Computed values

1. K<sub>3</sub>TaNb<sub>2</sub>O<sub>9</sub> in P4mm, neutral vacant niobium site (Va<sub>Nb</sub>) (site 1 of 2), 30-site supercell, all Δμ = 0 relative to the elemental phases: DFT-PBEsol (remark: doubtful: it includes the strain energy of another functional's geometry) formation energy 16.75 eV
2. TaPtSe<sub>4</sub> in P-3m1, neutral platinum self-interstitial (Pt<sub>i</sub>), 24-site supercell, all Δμ = 0 relative to the elemental phases: rev-vdW-DF2 formation energy 0.89 eV
3. CuPt-ordered GaP<sub>0.5</sub>As<sub>0.5</sub>, neutral antisite gallium on the arsenic sublattice (Ga<sub>As</sub>), 28-site supercell, all Δμ = 0 relative to the elemental phases: rSCAN (remark: doubtful: it includes the strain energy of another functional's geometry) formation energy 2.52 eV
4. PbS in P63mc, neutral S vacancy, 36-atom cell, Pb-rich: SevenNet-0 (machine-learned potential) (remark: doubtful: it includes the strain energy of another functional's geometry) formation energy 0.53 eV
5. PtPdGeSi in Pmc2<sub>1</sub>, neutral platinum self-interstitial (Pt<sub>i</sub>), 32-site supercell, all Δμ = 0 relative to the elemental phases: r2SCAN+SOC (remark: doubtful: it includes the strain energy of another functional's geometry) formation energy 1.14 eV
6. Si<sub>2</sub>CGe in P3m1, neutral antisite carbon on the germanium sublattice (C<sub>Ge</sub>) (site 1 of 2), 32-site supercell, all Δμ = 0 relative to the elemental phases: DFT (LDA) (remark: doubtful: it includes the strain energy of another functional's geometry) formation energy -0.78 eV
7. beta-manganese pyrovanadate, neutral vacant vanadium site (Va<sub>V</sub>), 33-site supercell, all Δμ = 0 relative to the elemental phases: DFT-PBE (remark: not the ground state; doubtful) formation energy 6.14 eV
8. Pd<sub>6</sub>GeSi<sub>2</sub> in P31m, neutral vacant palladium site (Va<sub>Pd</sub>) (4-fold site), 27-site supercell, all Δμ = 0 relative to the elemental phases: DFT-r2SCAN formation energy 1.33 eV
9. SrTiNi<sub>2</sub>Sb<sub>2</sub> in R3m, neutral antisite nickel on the antimony sublattice (Ni<sub>Sb</sub>) (4-fold site), 24-site supercell, all Δμ = 0 relative to the elemental phases: DFT-PBEsol formation energy 3.01 eV
10. copper gallium sulfide in Pmn2<sub>1</sub>, neutral vacant copper site (Va<sub>Cu</sub>), 32-site supercell, all Δμ = 0 relative to the elemental phases: DFT (LDA) (remark: doubtful: it includes the strain energy of another functional's geometry) formation energy 0.65 eV
11. Al<sub>3</sub>P<sub>2</sub>As in P3m1, neutral antisite aluminum on the phosphorus sublattice (Al<sub>P</sub>) (site 2 of 2), biaxially strained by -1.2% in the (0001) plane ({111} in cubic notation), cell of 24 atoms, elemental reference states: rSCAN (remark: doubtful: it includes the strain energy of another functional's geometry) formation energy 4.35 eV
12. WO3 in P4/nmm, neutral W vacancy, 32-atom cell, W-rich: SCAN (remark: doubtful: it includes the strain energy of another functional's geometry) formation energy 18.46 eV
13. Nb<sub>2</sub>WMoSe<sub>8</sub> in Pmm2, neutral vacant niobium site (Va<sub>Nb</sub>) (site 2 of 2), 24-site supercell, all Δμ = 0 relative to the elemental phases: revTPSS (remark: doubtful: it includes the strain energy of another functional's geometry) formation energy 4.43 eV
14. WSSe, neutral vacant tungsten site (Va<sub>W</sub>) in a sheet, 36-site supercell, all Δμ = 0 relative to the elemental phases: PET-OMat-S (machine-learned potential) formation energy 4.80 eV
15. TiSi<sub>3</sub>C<sub>4</sub> in Pmm2, neutral vacant silicon site (Va<sub>Si</sub>) (site 2 of 2), 32-site supercell, all Δμ = 0 relative to the elemental phases: DFT-PBE (remark: doubtful: it includes the strain energy of another functional's geometry) formation energy 7.11 eV
16. LaYAl<sub>2</sub>O<sub>6</sub> in R32, neutral antisite lanthanum on the yttrium sublattice (La<sub>Y</sub>), 40-site supercell, all Δμ = 0 relative to the elemental phases: DFT-PBE formation energy -0.06 eV
17. Ge6Si in C2/m, neutral Si vacancy, 56-atom cell, Si-rich: DFT-PBE (remark: doubtful) formation energy 1.79 eV
18. ilmenite-type zinc metagermanate, neutral germanium self-interstitial (Ge<sub>i</sub>), 40-site supercell, all Δμ = 0 relative to the elemental phases: DFT (LDA) (remark: doubtful: it includes the strain energy of another functional's geometry) formation energy 4.05 eV
19. Zr<sub>4</sub>H<sub>7</sub>O in P-43m, neutral vacant zirconium site (Va<sub>Zr</sub>), 24-site supercell, all Δμ = 0 relative to the elemental phases: PET-OMat-S (machine-learned potential) formation energy 2.72 eV
20. FePI in Pmn21, neutral P vacancy, 24-atom cell, from the pure elements: MACE-MPA-0 (machine-learned potential) (remark: doubtful: it relaxed to a cell whose proportions differ from the given one's by over 8%) formation energy 1.12 eV
21. Ta4MnS8 in P63/mmc, neutral Mn-on-Ta antisite (site 2 of 2), 26-atom cell, from the pure elements: DFT-PBE formation energy 1.96 eV
22. niobium disulfide in P6<sub>3</sub>/mmc, neutral vacant sulfur site (Va<sub>S</sub>), supercell of 24 atoms, under sulfur-rich conditions: PET-MAD-S 1.6 (machine-learned potential) (remark: doubtful: it includes the strain energy of another functional's geometry) formation energy 2.64 eV
23. WSiC<sub>2</sub> in P3m1, neutral antisite tungsten on the silicon sublattice (W<sub>Si</sub>) (site 1 of 2), 32-site supercell, all Δμ = 0 relative to the elemental phases: revTPSS (remark: doubtful: it includes the strain energy of another functional's geometry) formation energy 2.67 eV
24. ordered AlAs<sub>0.25</sub>P<sub>0.75</sub> in P-43m, neutral arsenic self-interstitial (As<sub>i</sub>), 32-site supercell, all Δμ = 0 relative to the elemental phases: DFT-PBEsol formation energy 3.51 eV